Calculated properties

When ferroelectric lithium metaniobate (No. 161) (under biaxial strain of +1.5% in the (0001) plane) is calculated with LDA, the lowest optical phonon at the zone centre (negative if imaginary) is 144.8 cm⁻¹.